DFT results

| formula | symmetry | method | result | lab value |
|---|---|---|---|---|
| AgSbTe | C2/m, no. 12 | r2SCAN meta-GGA | theoretical density 6.69 g/cm³; energy above the convex hull of competing phases 46 meV per atom; cohesion energy 2.60 eV atom⁻¹; density of states at the Fermi level 0.20 per eV per atom | - |
| Mo$_2$CoB$_2$ | Immm, no. 71 | r2SCAN meta-GGA | theoretical density 8.93 g/cm³; energy above the convex hull of competing phases -8 meV per atom; cohesion energy 6.13 eV atom⁻¹; density of states at the Fermi level 0.52 per eV per atom | - |
| Mg$_3$CdO$_4$ | Pmn2$_1$, no. 31 | r2SCAN meta-GGA | theoretical density 4.04 g/cm³; energy above the convex hull of competing phases 106 meV per atom; cohesion energy 4.63 eV atom⁻¹ | - |
| LaCoN$_3$ | P2$_1$/c, no. 14 | r2SCAN meta-GGA | theoretical density 6.12 g/cm³; energy above the convex hull of competing phases 71 meV per atom; cohesion energy 5.18 eV atom⁻¹ | - |
| Ni$_8$Ru | I4/mmm, no. 139 | DFT-LDA | theoretical density 10.11 g/cm³; energy above the convex hull of competing phases 53 meV per atom; density of states at the Fermi level 1.65 per eV per atom | - |
| Ag$_5$Sn$_3$ | Cmcm, no. 63 | r2SCAN meta-GGA | theoretical density 8.94 g/cm³; energy above the convex hull of competing phases 115 meV per atom; cohesion energy 2.90 eV atom⁻¹; density of states at the Fermi level 0.37 per eV per atom | - |
| CdPt$_3$O$_6$ | Cmmm, no. 65 | r2SCAN meta-GGA | theoretical density 11.23 g/cm³; energy above the convex hull of competing phases -60 meV per atom; cohesion energy 4.35 eV atom⁻¹ | - |
| Bi$_{12}$SbO$_{20}$ | I23, no. 197 | r2SCAN meta-GGA | theoretical density 8.91 g/cm³; energy above the convex hull of competing phases 48 meV per atom; cohesion energy 3.90 eV atom⁻¹; density of states at the Fermi level 0.25 per eV per atom | - |
| AuTeY2 | Cmcm, orthorhombic | r2SCAN+rVV10 | theoretical density 7.90 g/cm³; energy above the convex hull of competing phases 25 meV per atom; cohesion energy 5.00 eV atom⁻¹; density of states at the Fermi level 0.48 per eV per atom | - |
| Th3IrTe2 | C2/m | r2SCAN meta-GGA | theoretical density 10.16 g/cm³; energy above the convex hull of competing phases -33 meV per atom; cohesion energy 6.23 eV atom⁻¹; density of states at the Fermi level 0.47 per eV per atom | - |
| LiGeSbTe$_3$ | P3m1, no. 156 | r2SCAN+rVV10 | theoretical density 5.82 g/cm³; energy above the convex hull of competing phases 34 meV per atom; cohesion energy 2.99 eV atom⁻¹ | - |
| Cu$_2$GeTe$_2$S | Imm2, no. 44 | r2SCAN+rVV10 | theoretical density 5.76 g/cm³; energy above the convex hull of competing phases 57 meV per atom; cohesion energy 3.56 eV atom⁻¹; density of states at the Fermi level 0.21 per eV per atom | - |
| MgTi$_4$O$_8$ | F-43m, no. 216 | r2SCAN meta-GGA | theoretical density 3.81 g/cm³; energy above the convex hull of competing phases 59 meV per atom; cohesion energy 6.50 eV atom⁻¹; density of states at the Fermi level 0.18 per eV per atom | - |
| In3AsSe6 | P-1 | r2SCAN+rVV10 | theoretical density 5.44 g/cm³; energy above the convex hull of competing phases 35 meV per atom; cohesion energy 3.23 eV atom⁻¹ | - |
| Y$_3$InO$_6$ | R-3, no. 148 | r2SCAN+rVV10 | theoretical density 5.52 g/cm³; energy above the convex hull of competing phases 9 meV per atom; cohesion energy 6.69 eV atom⁻¹ | - |
| YAgAl$_2$ | R-3m, no. 166 | r2SCAN meta-GGA | theoretical density 5.34 g/cm³; energy above the convex hull of competing phases 18 meV per atom; cohesion energy 4.00 eV atom⁻¹; density of states at the Fermi level 0.51 per eV per atom | - |
| CaPrSi$_3$ | P2$_1$/m, no. 11 | r2SCAN meta-GGA | theoretical density 3.94 g/cm³; energy above the convex hull of competing phases 67 meV per atom; density of states at the Fermi level 0.36 per eV per atom | - |
| 4H-zinc sulphide | - | r2SCAN meta-GGA | theoretical density 4.13 g/cm³; energy above the convex hull of competing phases -598 meV per atom; cohesion energy 3.19 eV atom⁻¹ | ZnS (phase not stated): density = 4.04 g/cm³, cohesive energy = 3.16 eV per atom |
| CaAl$_2$Si$_2$ | P-3m1, no. 164 | r2SCAN meta-GGA | theoretical density 2.37 g/cm³; energy above the convex hull of competing phases -69 meV per atom; cohesion energy 4.08 eV atom⁻¹; density of states at the Fermi level 0.09 per eV per atom | - |
| Pt2Cu | Pnma | r2SCAN meta-GGA | theoretical density 17.67 g/cm³; energy above the convex hull of competing phases 27 meV per atom; cohesion energy 5.21 eV atom⁻¹; density of states at the Fermi level 0.75 per eV per atom | - |
| Pd$_3$Sn$_2$Sb | Cmcm, no. 63 | r2SCAN+rVV10 | theoretical density 9.40 g/cm³; energy above the convex hull of competing phases 5 meV per atom; cohesion energy 4.34 eV atom⁻¹; density of states at the Fermi level 0.48 per eV per atom | - |
| Sc3ZnO | Pm-3m | r2SCAN meta-GGA | theoretical density 4.37 g/cm³; energy above the convex hull of competing phases -53 meV per atom; cohesion energy 4.80 eV atom⁻¹; density of states at the Fermi level 0.42 per eV per atom | - |
| Ag2NiGeO4 | P2/m | r2SCAN+U | theoretical density 7.19 g/cm³; energy above the convex hull of competing phases -37 meV per atom | - |
| Li$_4$SrGa | Pmma, no. 51 | r2SCAN meta-GGA | theoretical density 2.13 g/cm³; energy above the convex hull of competing phases 42 meV per atom; cohesion energy 1.97 eV atom⁻¹; density of states at the Fermi level 0.46 per eV per atom | - |
| TlHfTe2 | P-3m1 | r2SCAN+rVV10 | theoretical density 8.83 g/cm³; energy above the convex hull of competing phases 8 meV per atom; cohesion energy 4.24 eV atom⁻¹; density of states at the Fermi level 0.39 per eV per atom | - |
| Cu$_3$In$_2$GaSe$_6$ | C2, no. 5 | r2SCAN+rVV10 | theoretical density 5.73 g/cm³; energy above the convex hull of competing phases 4 meV per atom; cohesion energy 3.62 eV atom⁻¹ | - |
| Y4C2F | R3m | HSE06 hybrid DFT | theoretical density 4.67 g/cm³ | - |
| Sr$_3$Bi$_2$O | Pbam, no. 55 | r2SCAN meta-GGA | theoretical density 6.22 g/cm³; energy above the convex hull of competing phases 68 meV per atom; cohesion energy 3.74 eV atom⁻¹ | - |
| hübnerite (manganese tungstate) | - | r2SCAN+U | theoretical density 7.22 g/cm³; energy above the convex hull of competing phases -96 meV per atom | density = 7.12 g/cm³ (huebnerite, natural mineral) |
| quadruple perovskite PrCu3Mn4O12 | Im-3, #204 | r2SCAN meta-GGA | theoretical density 6.39 g/cm³; energy above the convex hull of competing phases -3 meV per atom; density of states at the Fermi level 0.20 per eV per atom | - |
| Cu$_8$GeS$_6$ | Pna2$_1$, no. 33 | r2SCAN meta-GGA | theoretical density 5.27 g/cm³; energy above the convex hull of competing phases 77 meV per atom; cohesion energy 3.76 eV atom⁻¹ | Cu8GeS6 (α, orthorhombic, Pmn21): density = 5.358 g/cm³ (from X-ray cell) |
| Pd$_8$Se | I4/mmm, no. 139 | r2SCAN+rVV10 | theoretical density 11.49 g/cm³; energy above the convex hull of competing phases 69 meV per atom; cohesion energy 4.28 eV atom⁻¹; density of states at the Fermi level 1.29 per eV per atom | - |